Calculated properties

According to r²SCAN, La2RuZn16 (R3m) has a number of electrons in occupied 3d states per Zn atom of 10 and a DOS-weighted average of E − EF over occupied Zn 3d states of -7.54 eV.
According to r²SCAN, Pd6PtGe (Cmmm) has a density of states at the Fermi level of 0.87 per eV per atom.
According to r²SCAN, tetragonal Ba₃In₂O₆ (I4/mmm, #139) has a hydrostatic pressure coefficient of the energy gap of 16.0 meV/GPa, a theoretical dE_g/d ln V of -1.60 eV and an inverse volume compressibility of 100 GPa.
According to r²SCAN, hexagonal Ti₄C₂SbSe (P6̄m2, #187) has an interband part of Im ε(ω) at a photon energy of 3 eV of 9.2 and an interband part of Im ε(ω) at a photon energy of 5 eV of 13.
At the r²SCAN level, monoclinic PdCu₂Ga₂ (C2/m, #12) shows a width of the hyperbolic frequency range of 0.00 eV and a ⟨ε2^inter⟩ (800–2500 nm) of 28.
According to r²SCAN, orthorhombic La₃Pt₄As₄ (Immm, #71) has a minimum platinum–arsenic bond distance d_min of 2.44 Å and a minimum lanthanum–platinum bond distance d_min of 3.20 Å.
According to r²SCAN+U, orthorhombic Ce₃NbO₇ (Cmcm, #63) has a formation energy from the elements of -3.67 eV/atom.
According to HSE, rhombohedral Ca₆P₃N (R3̄, #148) has a theoretical band gap of 2.04 eV.